Crystal, Space group, System, Functional, Ca vacancy migration barrier along the lowest-energy path (machine-learning potential) [eV]
CaIrSi (calcium iridium silicide), P4/nmm, "ion: Ca, by: vacancy, directions: 1", a learned potential (on structures that it relaxed and DFT didn't), 1.31